Computed values

We ran r2SCAN ΔSCF on r2SCAN+rVV10 geometries on an N atom (in C11H24N3Zr; bonded to 2 C and Zr) of reacted ZrCp(NMe2)3 (turned into C11H24N3Zr (with H from the slab, on Hf and O)) on hydroxylated (001) surface of monoclinic HfO<sub>2</sub> with 7.6 bridging OH groups per nm² (coverage 0.95 per nm²) (remark: its lab check passed, but had no case like this; other products may be lower) and found that its N 1s BE (vs. E<sub>vac</sub> of the adsorbate-free surface, one-point calibration to experiment) is 402.58 eV.
We ran DFT-r2SCAN on Rh<sub>i</sub> diffusion in hexagonal ZrB<sub>2</sub> (P6/mmm) and found that its net Bader charge of the Rh atom in the transition state is -0.72 e, its magnetic moment of Rh at the transition state is 0 μ_B, its relaxation volume ΔV<sub>rel</sub> at the transition state is 24.7 Å^3, its shortest Rh–B separation in the transition-state geometry is 2.06 Å and its shortest Rh–Zr separation in the transition-state geometry is 2.11 Å.
We ran DFT-r2SCAN on Zn substituted at the Ni position in non-crystalline Ni<sub>60</sub>Nb<sub>40</sub> (mean over sites) (remark: not checked against measurements; a learned potential made the glass; only 2 sites gave a value) and found that its E<sub>f</sub> of the substitutional defect relative to bulk Zn and bulk Ni is 0.38 eV.
When the band of the bend of OH bonded to Si (mixed with the Si-O stretch of OH bonded to Si; motion of the slab's own bonds; the 4th highest in wavenumber of 6 such; one mode per cell) at the reacting site before the step Si-O-H* + HfCl4 → Si-O-HfCl3* + HCl (earlier: SiCl4 binds at O-H and loses Cl as HCl, then H2O replaces the grafted group's Cl with OH, releasing HCl (three times)) on α-cristobalite SiO<sub>2</sub>(101) surface with 4.9 single silanol groups per nm² (1.6 nm² cell) is calculated with rev-vdW-DF2 (remark: such values missed their lab check in r2SCAN+rVV10), the ω<sub>harm</sub> is 982 cm-1.
When an O atom (bonded to C, and to 3 Mo of the surface) of intact adsorbed Ru(acac)3 on pristine Mo(110) (coverage 0.65 per nm²) is calculated with RPBE ΔSCF on r2SCAN+rVV10 geometries (remark: its lab check passed, but had no case like this; partly dissociated, with a bond stretched by over 18%; at best metastable, as a reacted form is lower), the O 1s BE (vs. E<sub>F</sub>, one-point calibration to experiment) is 532.06 eV.
We ran DFT-r2SCAN on an O atom (bonded to 2 In and 2 Zn at 2.00 to 2.23 Å) in amorphous indium zinc oxide with an atomic In:Zn ratio of 2:1 (defect-free, quenched sample 3) (remark: such values missed their lab check; a learned potential made the glass; the sign means little, as η is near 1) and found that its oxygen-17 quadrupolar coupling C_Q is -1.29 MHz and its η (EFG) is 0.94.
When gaseous RhH(CO) (name: carbonylhydridorhodium) is calculated with G0W0@ωB97X-D3(BJ)//ωB97X-D3(BJ) (remark: not checked against measurements), the ionisation energy of occupied level 1, counted from the highest, degenerate levels grouped is 7.9 eV, the ionisation energy of occupied level 2, counted from the highest, degenerate levels grouped is 8.7 eV, the ionisation energy of occupied level 3, counted from the highest, degenerate levels grouped is 9.2 eV, the ionisation energy of occupied level 4, counted from the highest, degenerate levels grouped is 9.9 eV, the ionisation energy of occupied level 5, counted from the highest, degenerate levels grouped is 12.2 eV and the ionisation energy of occupied level 6, counted from the highest, degenerate levels grouped is 15.5 eV.
When the loss of one H atom from adsorbed CH<sub>3</sub>OH to the Ru(0001) surface, leaving CH<sub>2</sub>OH* and H*, at a chlorine precoverage of 5.9 atoms per nm² (1.02 nm² cell) is calculated with harmonic transition-state theory on RPBE//rev-vdW-DF2 (remark: any barrier to entering the layer is left out), the log10 of the reactive sticking coefficient at 300 °C, neglecting site blocking by the layer is -12.0.
When the reaction H(g) → H(surface) on initially unpassivated gold (100) surface with hydrogen adsorbed to an areal density of 11.9 atoms/nm² (1.34 nm² cell) is calculated with rev-vdW-DF2//r2SCAN+rVV10 (remark: r2SCAN+rVV10 missed its lab check), the average reaction energy from zero to this coverage is -2.28 eV.
We ran rev-vdW-DF2 on WO<sub>2</sub>Cl<sub>2</sub>* → WOCl<sub>2</sub>* + O* on the Si-terminated tetragonal WSi<sub>2</sub>(112) surface with 4.8 CH<sub>3</sub>/nm² preadsorbed (1.24 nm² cell) (remark: this method missed its lab check on clean surfaces' barriers; the saddle has no imaginary mode on a rigid slab; the surface itself rearranges; the layer rearranges into a higher form than its reference, and a lower one may exist) and found that its saddle-point energy with respect to the gaseous reactant is -0.94 eV and its E<sub>TS</sub>(covered) − E<sub>TS</sub>(clean), both relative to the gas phase is 0.91 eV.
When polar orthorhombic (Pca21) Hf<sub>0.5</sub>Zr<sub>0.5</sub>O<sub>2</sub> with Al on 6.25% of the cation sites and Ta on 6.25% of the cation sites ((001) film at 0% biaxial strain, one quasi-random Hf14Zr14Al2Ta2O64 cell) is calculated with DFT-r2SCAN (remark: not checked against measurements), the direction-averaged clamped-strain static permittivity is 24.6, the static relative permittivity ε<sub>r</sub> along the film normal at constant strain is 26.8, the direction-averaged optical permittivity is 4.84, the static dielectric tensor component ε<sub>11</sub> at fixed strain, with 1 along the long axis a is 20.1, the ε<sub>22</sub>(0), electronic plus ionic, at fixed strain is 27.0 and the static dielectric constant parallel to the polarization axis c at constant strain is 26.8.
When the ligand transfer F* + SOCl2 → Cl* + SOFCl, which hands Cl to the added Zr atom (originally bonded to 6 F) on β-ZrF<sub>4</sub>(100) bearing one additional ZrF<sub>4</sub> unit (1.54 nm² cell) is calculated with r2SCAN+rVV10, the net Bader charge on the reacting Zr atom at the saddle point is 2.81 e, the net Bader charge on the reacting F atom at the saddle point is -0.66 e, the net Bader charge on the reacting S atom at the saddle point is 1.98 e and the net Bader charge on the reacting Cl atom at the saddle point is -0.61 e.
We ran DD-PBE0 on HSE06 geometries on a substitutional Cu impurity at the Hf site (CuHf) in tetragonal HfSiO<sub>4</sub> (I4<sub>1</sub>/amd) (charge -1, spin 1, about C2v symmetry, nucleus: Hf with 8 O at 2.12 to 2.29 Å, 3.45 Å from the atom with the most spin, mean of 2 alike) (remark: hardly checked against measurements for such a metal; the isotropic part lacks core polarization) and found that its ¹⁷⁷Hf isotropic hyperfine parameter a<sub>iso</sub> is -3.64 MHz and its dipolar ¹⁷⁷Hf hyperfine coupling constant T (A∥ = a<sub>iso</sub> + 2T) is 0.19 MHz.
When the aqueous cleavage of the Si-O bond of SiF3-OGa(OH)2(H2O) (a cluster model of a silicate of Ga) by H3PO4 (3 further explicit waters, etchant at 1 mol/L, associative path) is calculated with r2SCAN-D4/SMD//B3LYP-D4 (remark: this method missed its lab check; the change with temperature is unreliable; the metal has fewer neighbors than in many solids, so may react far more easily than its film; the metal may hold too few waters; forms with a further bridge, which can be much lower, were left out), the log10 of the pseudo-first-order Eyring rate constant per bond in s⁻¹ at 80 °C and 1 mol/L etchant is 6.1 and the log10 of the pseudo-first-order Eyring rate constant per bond in s⁻¹ at 160 °C and 1 mol/L etchant is 7.1.
When interstitial P in zinc-blende InP (F-43m) (charge +3, Td symmetry, local vibrational mode: the 2nd highest of 2 found about its light atoms, mostly of atoms other than the defect's P, in a phonon gap) is calculated with DFT-r2SCAN (remark: its lab check passed, but had no case like this; further local modes may be missing; may depend on the cell's size and k-points), the harmonic vibrational wavenumber is 245 cm-1.
When a substitutional In impurity at the Zn site complexed with a substitutional N impurity at the Se site (InZn–NSe) in zinc-blende ZnSe (charge 0, C3v symmetry) is calculated with RPBE at r2SCAN's lattice, the average distance between the defect N and its 3 neighbouring Zn atoms in a supercell of 64 lattice sites sampled at a single k-point is 2.003 Å.